crystal; space group; case; theory; remark; defect concentration nd that lowers κL by 10% at room temperature [cm^-3]; defect concentration nd that lowers κL by 50% at room temperature [cm^-3]
zinc-blende InP; F-43m; interstitial N, neutral, 1 unpaired electron; HSE06 (partly with r²SCAN force constants) + T-matrix and Boltzmann transport; "the same calculation in r2SCAN missed its lab check; leaves out scattering by the defect's spin or reorientation; from a small supercell, whose images affect the defect strongly; rough, as an atom is too loosely held to be harmonic"; 1.7e+18; 4e+19